{"compound": "Sr2AuN", "space_group": "#160", "system": "(11-20) face, slab thickness = 5.7 Å", "method": "PET-OMat-S (machine-learned potential)", "surface energy [J/m²]": 0.63}
{"compound": "Au6CuSn12", "space_group": "#148", "system": "(11-20) face, slab thickness = 12.1 Å", "method": "r2SCAN+rVV10", "surface energy [J/m²]": 0.79}
{"compound": "RbGaP", "space_group": "#12", "system": "(010) face, slab thickness = 5.9 Å", "method": "DFT (r2SCAN)", "surface energy [J/m²]": 0.40}
{"compound": "Ga3Al2P4Sb", "space_group": "#44", "system": "(100) face, slab thickness = 7.9 Å", "method": "hybrid DFT (HSE06)", "surface energy [J/m²]": 0.76}